{"compound": "ordered Mg₀.₂₅Cd₀.₇₅Se", "space_group": "P4̄3m", "method": "r2SCAN + SOC", "intrinsic σ/τ at 900 K [×10¹⁸ per Ω m s]": 0.00058}
{"compound": "ordered Mg₀.₆Hg₀.₄Se", "space_group": "I4̄m2", "method": "r2SCAN + SOC", "remark": "The undoped crystal's own electrons and holes change the coefficient by 10 μV/K or more up to 10¹⁸ per cm³ at 900 K, and the second set's often at heavier doping and lower temperature too. Those values hang on the gap, and on giving electrons and holes the same relaxation time. r2SCAN usually makes a gap too narrow. HSE06 gives these bands a gap of 1.35 eV", "intrinsic σ/τ along the a axis at 600 K [×10¹⁸ per Ω m s]": 0.00060, "intrinsic σ/τ along the a axis at 900 K [×10¹⁸ per Ω m s]": 0.022, "c-axis electrical conductivity per relaxation time σ/τ of the undoped material at 600 K [×10¹⁸ per Ω m s]": 0.00034, "c-axis electrical conductivity per relaxation time σ/τ of the undoped material at 900 K [×10¹⁸ per Ω m s]": 0.011}